Simulation summary

vdW-DF gives W substituting for Mo in HfZrMoN3 [P63mc] (1 in 8) (remark: doubtful: it includes the strain energy of another functional's geometry) a substitution energy of 0.22 eV.